Computed values

Sr₃Ti₂ZrO₉ in P3̄m1, +1.2% biaxial strain in the (0001) plane
functional: r2SCAN+D3(BJ)-ATM
mean clamped-ion dielectric constant: 5.080
n_∞ (orientational average): 2.254
Δn (n_e − n_o): -0.020

RbZnAs in P6̄m2
functional: DFT (LDA)
mean atomic volume: 26.4 Å³ per atom

In₂GaAlSe₄ in C2
functional: DFT (PBEsol)
low-frequency dielectric constant: 26.5

ZrIrBi in F4̄3m
functional: DFT (PBEsol)
mean atomic volume: 21.9 Å³ per atom

In2AsSb in Cm
functional: rSCAN
remark: doubtful: it includes the strain energy of another functional's geometry
E_form: -0.30 eV/atom

HOF in P212121, at 4 GPa
functional: r2SCAN+D3(BJ)
mean atomic volume: 7.9 Å³ per atom

Zr₂Mo₃N₅ in P6̄m2
functional: DFT (r2SCAN)
mean density of states in a window of roughly ±0.2 eV centred on E_F: 0.438 states/eV per atom

AlRuPdIn in F4̄3m
functional: WC
E_form: -0.41 eV/atom

TaZr₃CN₃ in P4mm
functional: DFT (PBEsol)
E_form: -1.50 eV/atom

Heusler TiRu2Al in Fm-3m
functional: RPA@r2SCAN
remark: doubtful: it includes the strain energy of another functional's geometry
E_form: -0.75 eV/atom

NiSnP in F4̄3m
functional: hybrid DFT (HSE06)
mean density of states in a window of roughly ±0.2 eV centred on E_F: 0.451 states/eV per atom
mean Fermi speed: 7.092 10⁵ m/s

TiNb₂ in P6₃/mmc
functional: vdW-DF-cx
mean density of states in a window of roughly ±0.4 eV centred on E_F: 1.198 states/eV per atom
Γ-point frequency of the computational cell's topmost phonon branch: 284.0 1/cm

BaAgZn2 in Fm-3m
functional: WC
mean atomic volume: 23.0 Å³ per atom

Ac2SH4 in R-3m
functional: DFT (r2SCAN)
lowest optical phonon frequency at Γ (imaginary shown as negative): 63.47 1/cm
mean clamped-ion dielectric constant: 5.484
n_∞ (orientational average): 2.342
Δn (n_e − n_o): -0.057

ZrAgCu in P-6m2
functional: DFT (PBEsol)
basal-plane ρλ: 11.72 10⁻¹⁶ Ω m²
ρ_0λ along c: 8.585 10⁻¹⁶ Ω m²

kesterite Cu₂ZnSnSe₄ in I4̄, -1% uniaxial strain along [001]
functional: r2SCAN+D3(BJ)
remark: doubtful: the gap is so narrow that the bands may be crossed or inverted
calculated E_gap: 0.11 eV
measured: unstrained Cu2ZnSnSe4 (kesterite, I-4): band gap = 1.05 eV (300 K, direct)

Ca₂MgNAs in P4/mmm
functional: DFT (LDA)
mean atomic volume: 18.4 Å³ per atom

Al₆WO₁₂ in R3̄, at 4 GPa
functional: DFT (r2SCAN)
remark: without LO-TO splitting
highest optical phonon frequency at Γ: 915 1/cm

WTi₃ in Cmmm
functional: hybrid DFT (HSE06)
mean atomic volume: 16.6 Å³ per atom

CrIrTe in Cmcm, +3.6% shear strain between [010] and [001]
functional: r2SCAN+D3(BJ)
remark: without LO-TO splitting
highest optical phonon frequency at Γ: 350 1/cm

CuAlTe2 in R3m, +4.5% uniaxial strain along [1-100]
functional: hybrid DFT (HSE06)
remark: without LO-TO splitting
highest optical phonon frequency at Γ: 378 1/cm

ZrNi2P2 in I4/mmm, +1% biaxial strain in the (100) plane, other dimensions held
functional: hybrid DFT (HSE06)
mean density of states in a window of roughly ±0.2 eV centred on E_F: 0.191 states/eV per atom
energy relative to the unstrained structure: 3.731 meV atom⁻¹
direction-averaged in-plane stress σ_ip (positive for tension): 4.547 GPa

CoNi2Ga in P4/mmm
functional: DFT (r2SCAN)
remark: without LO-TO splitting
highest optical phonon frequency at Γ: 281 1/cm

Sr₂Sn in Fm3̄m
functional: DFT (r2SCAN)
lattice constant a: 8.011 Å
density: 3.798 g/cm3
avg. NN distance r_NN: 3.469 Å
shortest Sr–neighbor distance in the first coordination shell: 3.469 Å
longest center-to-vertex distance in the Sr coordination polyhedron: 3.469 Å
measured: Sr2Sn (NiSiTi type, Pnma): density = 4.29 g/cm³ (X-ray diffraction)